{"formula": "Ni9BC4N", "sg": "P3m1", "xc": "DFT (r2SCAN)", "calculated density [g/cm3]": 6.91, "energy above the lowest-energy combination of other phases [meV atom⁻¹]": 90, "cohesive energy of the solid [eV per atom]": 5.65, "density of states at the Fermi level [per eV per atom]": 0.65}
{"formula": "RuDySi2", "sg": "Cmcm", "case": "neutral dysprosium vacancy", "xc": "DFT (r2SCAN)", "remark": "4f moments left out", "vacancy-induced change in total magnetic moment [μ_B]": 0.00}